optB88-vdW//rev-vdW-DF2 predicts that splitting of CH2OH* into co-products CH2* and OH* on the (10-11) face of ruthenium (remark: the same calculation in rev-vdW-DF2 missed its lab check) has a transition-state energy relative to the adsorbed reactant of 0.45 eV.
optB88-vdW//rev-vdW-DF2 gives CHCC* dissociation into CHC* and C* on Mo(111) (remark: the same calculation in rev-vdW-DF2 missed its lab check) a transition-state energy relative to the adsorbed reactant of 1.08 eV.